Calculated properties

* Sc$_3$Pd$_2$In$_3$ in P$\bar{6}$2m, no. 189, substitutional Pb on the In site (PbIn), 1/9 substitution: DFT-PBEsol substitution energy 0.22 eV
* francium astatide (FrAt) in Pm$\bar{3}$m, no. 221, (1 1 0) surface plane, 13.2 Å thick layer: DFT-PBEsol γ$_{surf}$ 0.12 J/m²
* NiCuAl in I4mm, no. 107: DFT-r2SCAN mean density of states in a window of roughly ±0.2 eV centred on E$_F$ 0.427 states/eV per atom, mean Fermi velocity ⟨v$_F$⟩ 6.727 10⁵ m/s
* Y$_2$Pt$_3$Cu in P6$_3$/mmc, no. 194, substitutional Ta on the Y site (TaY), 1/12 substitution: r²SCAN+SOC (remark: doubtful: it includes the strain energy of another functional's geometry) substitution energy 2.79 eV
* La$_2$Zn$_3$Al$_6$ in P$\bar{6}$2m, no. 189, (10$\bar{1}$0) surface plane, 6.7 Å thick layer: r²SCAN+SOC γ$_{surf}$ 1.27 J/m²
* MgIrCoAl in F$\bar{4}$3m, no. 216: DFT-PBEsol a-axis length 5.935 angstrom, ρ$_{calc}$ 9.610 g/cm³, mean nearest-neighbor separation 2.570 angstrom, separation of the closest pair of atoms 2.570 angstrom
* In$_2$S$_2$Te in I4$_1$md, no. 109, substitutional Br on the S site (BrS), 1/12 substitution: DFT-HSE06 substitution energy 1.16 eV
* Cu$_3$AsTe$_4$ in Pmn2$_1$, no. 31, substitutional Pb on the As site (PbAs), 1/4 substitution: DFT-r2SCAN mean density of states in a window of roughly ±0.4 eV centred on E$_F$ 0.417 states/eV per atom
* Li2BaGeO4 in I-42m: r²SCAN+D3(BJ)-ATM (remark: doubtful) m$_h$* (harmonic average over directions) 1.237 m0
* TiRh$_2$, (010)-oriented film, around 12 Å in thickness: DFT-HSE06 mean density of states in a window of roughly ±0.2 eV centred on E$_F$ 0.591 states/eV per atom
* PtTa$_2$S$_6$ in C2/m, no. 12, substitutional As on the S site (AsS) (site 1 of 3), 1/18 substitution: optB88-vdW mean density of states in a window of roughly ±0.4 eV centred on E$_F$ 0.166 states/eV per atom
* MgRu$_2$Sn$_2$ in P4/mbm, no. 127, (1 0 0) surface plane, 11.2 Å thick layer: DFT-r2SCAN mean nearest-neighbor separation 2.707 angstrom, film thickness (nucleus to nucleus) 9.700 angstrom, separation of the closest pair of atoms 2.640 angstrom